Calculated properties

We ran r2SCAN on Rb2Ni3S4 in Fmmm and found that its nearest neighbours (Ni–S) is 2.20 Å and its nearest neighbours (Rb–S) is 3.40 Å.